DFT results

MACE-MPA-0 (machine-learned potential) predicts that MnCoPd2Ni8 (space group I4mm) has a shear modulus (Hill average) of 85.62 GPa, a Young's modulus (Hill average) of 223.3 GPa, a highest zone-centre vibration of the computed cell of 252.0 cm⁻¹, an energy of mixing from CoPdNi4 and MnPdNi4 in the P4mm structure of -9.985 meV/atom, a Poisson's ratio (Hill average) of 0.304 and a longitudinal speed of sound in a polycrystal of 5.741 km/s.